First-principles data

WAl2 in I4/mmm | r2SCAN | density of states within about 0.2 eV of the Fermi level 0.740 states/eV per atom | mean Fermi velocity 3.951 10⁵ m/s